Simulation summary

We ran DFT-HSE06 on the (110) surface plane of cubic GaInAgLa in F-43m, #216 (film 12.6 angstroms in thickness) and found that its calculated VBM–CBM gap is 0.00 eV. When the (110) surface plane of tetragonal Zn2NiSc3 in P4/mmm, #123 (film 4.6 angstroms in thickness) is calculated with DFT-PBEsol, the calculated VBM–CBM gap is 0.00 eV. When ZnPbAsSb in I212121 is calculated with DFT-PBEsol, the calculated VBM–CBM gap is 0.00 eV. When TiPt2Al4 in R-3m is calculated with PBEsol+DMFT, the calculated VBM–CBM gap is 0.00 eV. We ran GW (G0W0@r²SCAN) on the (110) surface plane of cubic TlHgKTe in F-43m, #216 (film 8.5 angstroms in thickness) (remark: doubtful: the cells may differ in a second way, such as a distortion that only some of them made, so their differences needn't come from the stated change) and found that its calculated VBM–CBM gap is 1.96 eV. We ran DFT (LDA) on the (010) surface plane of monoclinic YO2 in C2/m, #12 (film 5.6 angstroms in thickness) and found that its calculated VBM–CBM gap is 2.20 eV. We ran HSE03 on Ti2RuNiGe2 in Pmn21 and found that its calculated VBM–CBM gap is 0.00 eV. We ran DFT-HSE06 on the (11-20) surface plane of rhombohedral IrCuS2 in R-3m, #166 (film 3.6 angstroms in thickness) and found that its calculated VBM–CBM gap is 0.00 eV. When monoclinic Al6Ni3Co2Ru in P2/m, #10 is calculated with BLYP, the calculated VBM–CBM gap is 0.00 eV. When the (010) surface of Ti2WCu4Al in P21/m (8.3 Å film) is calculated with DFT-HSE06, the calculated VBM–CBM gap is 0.00 eV. We ran DFT-HSE06 on the (001) surface plane of orthorhombic Ga2NiCa in Cmcm, #63 (film 13.8 angstroms in thickness) and found that its calculated VBM–CBM gap is 0.00 eV. When the (110) surface plane of tetragonal Ag8Ni in I4/mmm, #139 (film 6.0 angstroms in thickness) is calculated with DFT-PBEsol, the calculated VBM–CBM gap is 0.00 eV.